First-principles data

Task: estimate the DFT (r2SCAN) result for antimony diffusion by exchange with a vacancy in tantalum hemicarbide (No. 164) (occupying the Ta lattice site, associated with a missing Ta atom).
Answer: magnetic moment of Sb (at the transition state) 0 μB, relaxation volume (at the transition state) 0.8 Å³, shortest Sb-C distance (at the transition state) 2.43 Å and shortest Sb-Ta distance (at the transition state) 2.75 Å

Q: What does DD-r²SCAN give for the As$_\text{Ge}$–Va$_\text{Ge}$ center in diamond-cubic germanium (most stable configuration of each charge state)?
A: The lowest principal value of the elastic dipole (positive if it expands the crystal) (charge -2, Fermi level at the valence band top) is -13.7 eV, the middle principal value of the elastic dipole (positive if it expands the crystal) (charge -2, Fermi level at the valence band top) is -5.2 eV and the highest principal value of the elastic dipole (positive if it expands the crystal) (charge -2, Fermi level at the valence band top) is -3.2 eV.